PdBaGe₂ (R3̄m, no. 166), (112̄0) face, 12.8 Å thick film by PBEsol → work function Φ 3.4 eV
Co₂TaTe₃ (P2₁/m, no. 11), 2D form, 2-layer by r2SCAN+rVV10 → work function Φ 4.5 eV